DFT results

compound	space group	theory	permittivity at 633 nm (ε1)	permittivity at 633 nm (ε2)
cubic Co4NiCuSe8	F-43m	r²SCAN	4.3	18
orthorhombic IrSr2Si	Amm2	r²SCAN	-1.9	15
orthorhombic Sn2In3Mg	Cmmm	r²SCAN	-40	21
monoclinic Ni2B	C2/m	r²SCAN	-5.3	20
tetragonal SnSc2O2	I4/mmm	r²SCAN	2.9	5.0
tetragonal Ga10NiCoSc2	P4/mmm	r²SCAN	4.6	29
Ce2VWN6	P21/c	r²SCAN	8.3	18
orthorhombic InAgSbSe4	Imma	r2SCAN+rVV10	12	3.4
Mg4RuPtGe2	P-6m2	r²SCAN	3.8	15
trigonal Y2CeN3	P-3m1	r²SCAN	5.4	3.9
Y5Ag2Ga2	Cmce	r²SCAN	-4.4	13
orthorhombic Al7Ni5Sc	Imm2	r²SCAN	-0.87	16